Computed values

Within rev-vdW-DF2, an adlayer of atomic O on Si-terminated MnP-type RhSi(011) (axes b < a < c) (1.58 nm² cell) (remark: the surface itself rearranges; at best metastable in rev-vdW-DF2; may be far too high, as forms that rebuild the surface were set aside) is found to have a work function (15.2 per nm²) of 7.18 eV and a mean Bader charge per adsorbate (15.2 per nm²) of -1.35 e.

Within rev-vdW-DF2//r2SCAN+rVV10, initially bare Mo(110), after adsorbing 4.8 N per nm² (0.84 nm² cell) (remark: r2SCAN+rVV10 missed its lab check on level shifts) is found to have a work function of 5.07 eV and a change in work function from the unmodified surface of 0.29 eV.

An unsupported (10$\bar{1}$0) film with a thickness of 3.05 nm, made of hexagonal Ru (space group P6$_{3}$/mmc) (26 atomic layers, Ru termination top and bottom, bulk-truncated d$_{12}$ = 0.78 Å) was studied in DFT (r2SCAN) (remark: this method missed its lab check on elements' work functions; magnetic here, unlike the bulk, perhaps spuriously), where its work function equals 4.77 eV.

A free-standing 0.95 nm diameter [100] nanowire of PtAl (space group P213) (24 atoms per repeat, as Al12Pt12) was studied in DFT (r2SCAN) (remark: this method missed its lab check on elements' work functions), where its work function equals 4.71 eV.

Within r2SCAN+rVV10, one Au atom on free-standing graphene with a single C vacancy, at 6% biaxial tension (where it lands, in a periodic sheet of 71 atoms) is found to have a work function (on the atom's side) of 4.51 eV.

an adlayer of RhCp on Rh(111) (1.01 nm² cell) was studied in rev-vdW-DF2, where its work function (1.0 per nm²) equals 4.43 eV, its mean Bader charge per adsorbate (1.0 per nm²) equals 0.26 e, its work function (2.0 per nm²) equals 3.94 eV, its mean Bader charge per adsorbate (2.0 per nm²) equals 0.15 e, its work function (3.0 per nm²) equals 3.56 eV and its mean Bader charge per adsorbate (3.0 per nm²) equals 0.08 e.

Within DFT (r2SCAN), a suspended 1.53 nm diameter [2$\bar{1}$$\bar{1}$0]-oriented nanowire of hexagonal Os (space group P6$_{3}$/mmc) (36 atoms/cell) (remark: this method missed its lab check on elements' work functions) is found to have a work function of 5.07 eV.

Within r2SCAN+rVV10, bare Ni(100) following sulfur adsorption, 12.5 × 10¹⁴ cm⁻² S added (0.96 nm² surface cell) (remark: a rebuilt layer, which a real surface needn't reach; this coverage is unstable against its neighbours, or a lower structure was missed; this method missed its lab check on level shifts) is found to have a work function of 5.45 eV and a change in work function from the unmodified surface of 0.40 eV.

Within RPBE on rescaled r2SCAN geometries, an unsupported (100) film with a thickness of 0.83 nm, made of orthorhombic IrSi (space group Pnma) (9-atomic-layer slab, Si-terminated on both sides, unrelaxed spacing of 1.00 Å to the subsurface Ir layer) (remark: this method missed its lab check on elements' work functions) is found to have a work function of 4.88 eV.

Within rev-vdW-DF2, an adsorbate layer of NH$_{3}$ on Mo$_{5}$Si$_{3}$(110) with Si termination (surface cell area 1.01 nm²) is found to have a work function (1.0 per nm²) of 4.21 eV, a mean Bader charge per adsorbate (1.0 per nm²) of 0.07 e, a work function (2.0 per nm²) of 3.64 eV, a mean Bader charge per adsorbate (2.0 per nm²) of 0.05 e, a work function (3.0 per nm²) of 3.22 eV and a mean Bader charge per adsorbate (3.0 per nm²) of 0.03 e.

A suspended 0.86 nm diameter [10$\bar{1}$0]-oriented nanowire of hexagonal Co (space group P6$_{3}$/mmc) (24 atoms/cell) was studied in DFT-PBEsol (remark: this method missed its lab check on elements' work functions), where its work function equals 4.39 eV.

Within rev-vdW-DF2, an adsorbate layer of CH$_{3}$C on NbSi$_{2}$(10$\bar{1}$2) with Si termination (surface cell area 1.53 nm²) (remark: the surface itself rearranges) is found to have a work function (10.4 per nm²) of 3.56 eV and a mean Bader charge per adsorbate (10.4 per nm²) of -1.51 e.

an adlayer of CN on Al/Ir-terminated IrAl(110) (1.02 nm² cell) was studied in rev-vdW-DF2, where its work function (1.0 per nm²) equals 5.54 eV, its mean Bader charge per adsorbate (1.0 per nm²) equals -0.83 e, its work function (2.0 per nm²) equals 5.67 eV, its mean Bader charge per adsorbate (2.0 per nm²) equals -0.82 e, its work function (2.9 per nm²) equals 5.89 eV and its mean Bader charge per adsorbate (2.9 per nm²) equals -0.83 e.

Au grown pseudomorphically on Al(100) (3-monolayer film) was studied in r2SCAN+rVV10, where its work function equals 5.20 eV, its shortest distance from the first layer to substrate Al equals 2.70 Å, its magnitude of the top layer's Hirshfeld spin moment per atom equals 0.00 μB and its top layer's d-band centre relative to the Fermi level equals -3.60 eV.

Within rev-vdW-DF2, an overlayer of NH species on the ScSi(010) slab terminated by both Sc and Si atoms (bulk axes c < a < b) (surface cell area 1.16 nm²) (remark: the surface itself rearranges) is found to have a work function (8.6 per nm²) of 2.76 eV, a mean Bader charge per adsorbate (8.6 per nm²) of -1.35 e, a work function (10.3 per nm²) of 2.85 eV and a mean Bader charge per adsorbate (10.3 per nm²) of -1.34 e.

Within rev-vdW-DF2, atomic I overlayer on the Co-Si co-terminated (100) face of CoSi (surface cell area 1.17 nm²) is found to have a work function (3.4 per nm²) of 5.18 eV, a mean Bader charge per adsorbate (3.4 per nm²) of -0.29 e, a work function (4.3 per nm²) of 5.22 eV, a mean Bader charge per adsorbate (4.3 per nm²) of -0.28 e, a work function (5.1 per nm²) of 5.25 eV and a mean Bader charge per adsorbate (5.1 per nm²) of -0.27 e.

A suspended 0.44 nm diameter [10$\bar{1}$0]-oriented nanowire of hexagonal MoP (space group P$\bar{6}$m2) (6 atoms per unit cell, composition Mo$_{3}$P$_{3}$) was studied in PBEsol on rescaled r2SCAN geometries (remark: this method missed its lab check on elements' work functions; partly reconstructed from the ideal cut), where its work function equals 4.50 eV.

bare Ag(111) following iodine adsorption, 3.5 × 10¹⁴ cm⁻² I added (0.86 nm² surface cell) was studied in r2SCAN+rVV10 (remark: this method missed its lab check on level shifts), where its work function equals 4.95 eV and its change in work function from the unmodified surface equals 0.45 eV.

Within PBEsol on rescaled r2SCAN geometries, an unsupported (110) film with a thickness of 0.7 nm, made of cubic Ta (space group Im$\bar{3}$m) (3 atomic layers thick, top surface covered by an ordered nitrogen overlayer at 6.5 atoms nm⁻²) (remark: this method missed its lab check on elements' work functions) is found to have a work function (mean of the top and bottom faces) of 4.72 eV.

an adlayer of HfCp on Hf/N-terminated HfN(100) (1.03 nm² cell) was studied in rev-vdW-DF2 (remark: the program warned about an electronic state), where its work function (4.9 per nm²) equals 3.23 eV and its mean Bader charge per adsorbate (4.9 per nm²) equals 0.10 e.

Rh grown pseudomorphically on Ni(111) (1 ML) was studied in r2SCAN+rVV10, where its work function equals 5.34 eV, its shortest distance from the first layer to substrate Ni equals 2.55 Å, its Bader charge per atom of the first layer equals -0.11 e, its magnitude of the top layer's Hirshfeld spin moment per atom equals 0.63 μB and its top layer's d-band centre relative to the Fermi level equals -2.35 eV.

Within PBEsol on rescaled r2SCAN geometries, an unsupported (10$\bar{1}$0) film with a thickness of 0.76 nm, made of hexagonal WC (space group P$\bar{6}$m2) (asymmetric slab of 6 atomic layers, C-terminated top surface) (remark: this method missed its lab check on elements' work functions) is found to have a work function (mean of the top and bottom faces) of 5.38 eV.

N(CH$_{3}$)$_{2}$/Ti$_{5}$Si$_{3}$(0001), Si/Ti-terminated surface (surface cell area 1.44 nm²) was studied in rev-vdW-DF2 (remark: the program warned about an electronic state), where its work function (0.7 per nm²) equals 3.94 eV, its mean Bader charge per adsorbate (0.7 per nm²) equals -0.66 e, its work function (1.4 per nm²) equals 3.43 eV, its mean Bader charge per adsorbate (1.4 per nm²) equals -0.69 e, its work function (2.1 per nm²) equals 2.98 eV and its mean Bader charge per adsorbate (2.1 per nm²) equals -0.71 e.

an adlayer of TiCp on Si-terminated TiSi(210) (axes b < c < a) (surface cell area 0.97 nm²) was studied in rev-vdW-DF2, where its work function (1.0 per nm²) equals 3.97 eV, its mean Bader charge per adsorbate (1.0 per nm²) equals 0.54 e, its work function (2.1 per nm²) equals 3.52 eV, its mean Bader charge per adsorbate (2.1 per nm²) equals 0.40 e, its work function (4.1 per nm²) equals 3.28 eV and its mean Bader charge per adsorbate (4.1 per nm²) equals 0.24 e.

Within RPBE on rescaled r2SCAN geometries, a free-standing 0.82 nm thick (111) film of CoSi2 (space group Fm-3m) (8 atomic layers, both faces Si-terminated and cut 1.53 Å above the next Si layer) (remark: this method missed its lab check on elements' work functions) is found to have a work function of 5.52 eV.

Within PBEsol on rescaled r2SCAN geometries, an unsupported (111) film with a thickness of 1.24 nm, made of cubic NiSi$_{2}$ (space group Fm$\bar{3}$m) (12-atomic-layer slab, Si-terminated on both sides, unrelaxed spacing of 0.78 Å to the subsurface Ni layer, ordered F adlayer of 8 atoms/nm² on the top surface) (remark: this method missed its lab check on elements' work functions) is found to have a work function (mean of the top and bottom faces) of 5.50 eV.

pseudomorphic Nb on bare TiN(111), ending in Ti (2 monolayers) was studied in r2SCAN+rVV10 (remark: the slab's magnetism may be an artefact), where its work function equals 4.60 eV, its shortest distance from the first layer to substrate Ti equals 2.84 Å, its Bader charge per atom of the first layer equals -0.24 e, its magnitude of the top layer's Hirshfeld spin moment per atom equals 0.00 μB and its top layer's d-band centre relative to the Fermi level equals 0.90 eV.

An unsupported (010) film with a thickness of 0.62 nm, made of orthorhombic TiSi$_{2}$ (space group Fddd) (9-atomic-layer slab, Si termination on both sides, each truncated 0.72 Å above the underlying Ti layer, axes chosen so that a < b < c) was studied in DFT (r2SCAN) (remark: this method missed its lab check on elements' work functions), where its work function equals 4.60 eV.

bare Al(100) following oxygen adsorption, 9.4 × 10¹⁴ cm⁻² O added (1.27 nm² surface cell) was studied in RPBE//r2SCAN+rVV10 (remark: a rebuilt layer, which a real surface needn't reach; r2SCAN+rVV10 missed its lab check on level shifts), where its work function equals 3.67 eV and its change in work function from the unmodified surface equals -0.57 eV.

Si-terminated tetragonal MoSi$_{2}$(112) with an adlayer of C atoms (surface cell area 1.24 nm²) was studied in rev-vdW-DF2, where its work function (0.8 per nm²) equals 4.67 eV and its mean Bader charge per adsorbate (0.8 per nm²) equals -1.96 e.

Within RPBE on rescaled r2SCAN geometries, a suspended 0.74 nm diameter [001]-oriented nanowire of orthorhombic NiSi (space group Pnma) (20 atoms per unit cell, composition Ni$_{10}$Si$_{10}$) (remark: this method missed its lab check on elements' work functions; partly reconstructed from the ideal cut) is found to have a work function of 4.50 eV.

Within r2SCAN+rVV10, bare W(110) following oxygen adsorption, 1.2 × 10¹⁴ cm⁻² O added (0.85 nm² surface cell) (remark: this method missed its lab check on level shifts) is found to have a work function of 4.94 eV and a change in work function from the unmodified surface of 0.00 eV.